Simulation summary

1. a 6-atom Ni cluster on bare monoclinic HfO2(-111), lowest form found, unreacted with the surface: GGA-PBEsol (remark: the same calculation in r2SCAN+rVV10 missed its lab check; rests on an intact structure that is metastable against reacting with the surface) island binding energy per atom with respect to well-separated adatoms (> 0 if bound) 1.53 eV, E_detach (one atom to an isolated adatom) 1.61 eV
2. 4-atom Ru cluster on the bare m-ZrO2(-111) surface, lowest form found, unreacted with the surface: GGA-PBEsol (remark: the same calculation in r2SCAN+rVV10 missed its lab check; rests on an intact structure that is metastable against reacting with the surface) island binding energy per atom with respect to well-separated adatoms (> 0 if bound) 1.29 eV, E_detach (one atom to an isolated adatom) 2.06 eV